Q: What does r²SCAN give for Zn2FeTi6 (space group P-62m)?
A: The Drude plasma frequency is 2.33 eV, the square root of the mean-square Fermi velocity is 1.63 ×10⁵ m/s, the figure of merit ρ0λ is 17.8 ×10⁻¹⁶ Ω m², the minimum plasma energy ħω_p is 1.33 eV, the ωp,max is 3.57 eV and the resistivity × MFP along the best axis is 8.90 ×10⁻¹⁶ Ω m².

Q: What does r²SCAN give for Ti3CO2 (space group Fddd)?
A: The Drude plasma frequency is 3.06 eV, the square root of the mean-square Fermi velocity is 3.05 ×10⁵ m/s, the figure of merit ρ0λ is 17.2 ×10⁻¹⁶ Ω m², the minimum plasma energy ħω_p is 2.41 eV, the ωp,max is 3.76 eV and the resistivity × MFP along the best axis is 11.8 ×10⁻¹⁶ Ω m².

Task: estimate the r²SCAN result for AuAgLaCa (space group F-43m).
Answer: Drude plasma frequency 4.56 eV, square root of the mean-square Fermi velocity 5.33 ×10⁵ m/s and figure of merit ρ0λ 13.1 ×10⁻¹⁶ Ω m²

Q: What does r²SCAN give for WV2B6 (space group P6/mmm)?
A: The Drude plasma frequency is 6.30 eV, the square root of the mean-square Fermi velocity is 5.54 ×10⁵ m/s, the figure of merit ρ0λ is 7.39 ×10⁻¹⁶ Ω m², the minimum plasma energy ħω_p is 5.91 eV, the ωp,max is 7.02 eV and the resistivity × MFP along the best axis is 5.88 ×10⁻¹⁶ Ω m².

Q: What does r²SCAN give for SnGa2Pt3 (space group P2_1/m)?
A: The Drude plasma frequency is 5.11 eV, the square root of the mean-square Fermi velocity is 8.40 ×10⁵ m/s, the figure of merit ρ0λ is 16.5 ×10⁻¹⁶ Ω m², the minimum plasma energy ħω_p is 3.62 eV, the ωp,max is 6.74 eV and the resistivity × MFP along the best axis is 9.77 ×10⁻¹⁶ Ω m².

Q: What does r²SCAN give for Ti3SiN (space group Cmcm)?
A: The Drude plasma frequency is 3.42 eV, the square root of the mean-square Fermi velocity is 3.53 ×10⁵ m/s, the figure of merit ρ0λ is 15.6 ×10⁻¹⁶ Ω m², the minimum plasma energy ħω_p is 2.16 eV, the ωp,max is 4.75 eV and the resistivity × MFP along the best axis is 8.52 ×10⁻¹⁶ Ω m².

Task: estimate the r²SCAN result for Zn8Ni4Hf (space group I4/mmm).
Answer: Drude plasma frequency 4.33 eV, square root of the mean-square Fermi velocity 4.33 ×10⁵ m/s, figure of merit ρ0λ 12.2 ×10⁻¹⁶ Ω m², minimum plasma energy ħω_p 3.72 eV, ωp,max 4.60 eV and resistivity × MFP along the best axis 11.1 ×10⁻¹⁶ Ω m²

Task: estimate the r²SCAN result for Ga2NiMgLa (space group Imm2).
Answer: Drude plasma frequency 4.25 eV, square root of the mean-square Fermi velocity 4.92 ×10⁵ m/s, figure of merit ρ0λ 14.2 ×10⁻¹⁶ Ω m², minimum plasma energy ħω_p 4.24 eV, ωp,max 4.26 eV and resistivity × MFP along the best axis 12.9 ×10⁻¹⁶ Ω m²